DFT results

1. SrNiCuGe (R3m): DFT-r2SCAN field gradient Vzz (Sr) -7.95 ×10²¹ V/m², field gradient's asymmetry (Sr) 0.00, quadrupole coupling size (Sr) 58.7 MHz, highest NQR line (Sr) 9.78 MHz, field gradient Vzz (Ni) 3.74 ×10²¹ V/m², field gradient's asymmetry (Ni) 0.00
2. Cs2Sn2Se5 (C2/c): r2SCAN+rVV10 field gradient Vzz (Cs) -4.62 ×10²¹ V/m², field gradient's asymmetry (Cs) 0.97, quadrupole coupling size (Cs) 0.383 MHz, highest NQR line (Cs) 0.074 MHz, field gradient Vzz (Sn) -5.81 ×10²¹ V/m², field gradient's asymmetry (Sn) 0.53
3. Cs₂PoBr₆ (Fm-3m): r2SCAN+rVV10 field gradient Vzz (Cs) 0.00 ×10²¹ V/m², field gradient Vzz (Po) 0.00 ×10²¹ V/m², field gradient Vzz (Br) 32.6 ×10²¹ V/m², field gradient's asymmetry (Br) 0.00, quadrupole coupling size (Br) 243 MHz, highest NQR line (Br) 122 MHz
4. C₁₅H₁₉IN₂O₂S (P-1): r2SCAN+rVV10 field gradient Vzz (S) 7.32 ×10²¹ V/m², field gradient's asymmetry (S) 0.10, quadrupole coupling size (S) 12.3 MHz, highest NQR line (S) 6.15 MHz, field gradient Vzz (I) 7.59 ×10²¹ V/m², field gradient's asymmetry (I) 0.69